Computed values

crystal & symmetry & case & functional & remark & result \\
\hline
AgCu2VSe4 & P-42m, no. 111 & - & DFT-PBEsol & - & harmonic average of the effective mass of holes over crystal directions 0.572 m_0; VRH shear modulus G 17.58 GPa; Hill Young's modulus EH 45.20 GPa; stiffness matrix element C11 73.16 GPa; stiffness matrix element C12 18.66 GPa \\
Ti2MoSn & P4/mmm, no. 123 & - & DFT-HSE06 & - & K0 156 GPa \\
Zr3SeTe5 & P3m1, no. 156 & +0.8% (0001) biaxial strain & DFT (LDA) & - & electronic DOS in a window of about ±0.2 eV centered on the Fermi energy 0.286 states/eV per atom \\
ordered Sr1.5Ca0.5Zn & P4/mmm, no. 123 & - & WC & - & mean atomic volume 32.8 Å^3/atom \\
VNb & Fd-3m, no. 227 & fixed TaNb cell & DFT-r2SCAN & doubtful & net magnetic moment μ 0.76 Bohr magnetons per atom \\
FeCo3B2 & Fmm2, no. 42 & - & MACE-MPA-0 (machine-learned potential) & - & VRH shear modulus G 131.5 GPa; Hill Young's modulus EH 332.6 GPa; highest zone-center phonon frequency of the computed cell 518.6 1/cm; Poisson's ratio νH in the Hill approximation 0.265; polycrystalline longitudinal elastic wave velocity vl 7.138 km s⁻¹; shear sound speed (polycrystalline) 4.039 km s⁻¹ \\
ZrS2 & R-3m, no. 166 & at 1.5 GPa & r²SCAN+rVV10 & - & mean atomic volume 22.4 Å^3/atom \\
ZrTi2NbN4 & R3m & - & SOGGA & - & electronic DOS in a window of about ±0.2 eV centered on the Fermi energy 0.402 states/eV per atom \\
La6SbPSe4 & C2/m, no. 12 & - & DFT-PBEsol & - & ΔEf -1.83 eV per atom \\
Au3Cu & Pm-3m, no. 221 & +2% (110) biaxial strain & PET-MAD-S 1.6 (machine-learned potential) & - & lowest zone-center optical phonon frequency (negative if imaginary) 72.18 1/cm \\
MgAu2SiSSe3 & Cm, no. 8 & - & DFT-r2SCAN & - & mean atomic volume 23.8 Å^3/atom \\
Y4HfZrN6 & C2/m & - & DFT-r2SCAN & - & mean atomic volume 13.5 Å^3/atom \\
H-LaBO3 & P21/m & - & DFT-r2SCAN & without LO-TO splitting & highest phonon wavenumber at q = 0 (without LO–TO splitting) 1258 1/cm \\
WTiC2 & P-6, no. 174 & - & DFT-r2SCAN & - & unit cell dimension a 5.182 Å; lattice constant c 5.782 Å; D_calc 9.473 g/cm^3; mean nearest-neighbor separation 2.116 Å \\
AlBAs2 & R3m, no. 160 & -2% (0001) biaxial strain & DFT (LDA) & - & mean atomic volume 17.1 Å^3/atom \\
RuRh2 & P-3m1, no. 164 & - & DFT-r2SCAN & - & electronic DOS in a window of about ±0.2 eV centered on the Fermi energy 1.044 states/eV per atom; ⟨vF⟩ 5.627 10⁵ m/s; Drude plasma energy ħω_p averaged over directions 8.984 eV; Drude plasma frequency for light polarized in the basal plane 9.530 eV; ωp ∥ c 7.780 eV; ⟨ρλ⟩ (orientational average) 4.154 10⁻¹⁶ Ω m² \\
AcGaF6 & R-3m & at 16 GPa & DFT-PBEsol & without LO-TO splitting & highest phonon wavenumber at q = 0 (without LO–TO splitting) 653 1/cm \\
CaSr2Sb2 & P-3m1 & - & evGW@r²SCAN & - & calculated minimum direct energy gap 1.746 eV \\
MgHg4SSe4 & R3m, no. 160 & - & DFT (LDA) & - & mean atomic volume 27.0 Å^3/atom \\
Ag2NiGeS4 & I-4, no. 82 & - & vdW-DF2 & - & ΔEf -0.38 eV per atom \\
BaSrCaWO6 & Cm, no. 8 & - & DFT-PBEsol & - & ⟨ε∞⟩ 4.479; static refractive index n(0) averaged over directions 2.116 \\
Ca2Pd3In & R-3m, no. 166 & - & MACE-MPA-0 (machine-learned potential) & - & mean atomic volume 20.8 Å^3/atom \\
Ti3Mo2Zr3C8 & P3m1, no. 156 & - & DFT (LDA) & - & electronic DOS in a window of about ±0.4 eV centered on the Fermi energy 0.539 states/eV per atom \\
Cu3YAl2O6 & C2/m, no. 12 & - & MACE-MPA-0 (machine-learned potential) & - & mean atomic volume 11.9 Å^3/atom \\
CaTaGe & P4/nmm, no. 129 & - & MS1 & - & mean atomic volume 22.0 Å^3/atom \\
CdHgZn2S4 & R3m, no. 160 & - & PBEsol+U & - & harmonic average of the effective mass of holes over crystal directions 0.357 m_0 \\
ZnYPd2 & P4/mmm, no. 123 & - & DFT-PBEsol & - & electronic DOS in a window of about ±0.2 eV centered on the Fermi energy 0.411 states/eV per atom; ⟨vF⟩ 5.938 10⁵ m/s; VRH shear modulus G 31.29 GPa; Hill Young's modulus EH 86.35 GPa; stiffness matrix element C11 136.2 GPa; stiffness matrix element C12 102.2 GPa \\
Ag5Cu & P-3m1 & - & PET-MAD-S 1.6 (machine-learned potential) & - & K0 95 GPa \\
NaAgHgGeSSe3 & P1, no. 1 & -2% (010) biaxial strain & DFT-HSE06 & - & calculated Eg 1.22 eV \\
MgZn4S4Se & R3m, no. 160 & +3% biaxial (0001) strain at constant perpendicular cell length & PET-OMat-S (machine-learned potential) & - & E(ε) − E(0) 16.83 meV per atom; mean in-plane stress (negative in compression) 3.917 GPa \\
CoAuAg2 & R3m & on the lattice of PtAuAg2 & DFT-HSE06 & - & electronic DOS in a window of about ±0.2 eV centered on the Fermi energy 0.275 states/eV per atom; spin polarization near the Fermi level -13.85 %; maximum atom-resolved spin moment 2.000 Bohr magnetons \\
Ca4Ru3IrGa2Si2 & Fmm2, no. 42 & - & r²SCAN+rVV10 & doubtful: it includes the strain energy of another functional's geometry & ΔEf -0.60 eV per atom \\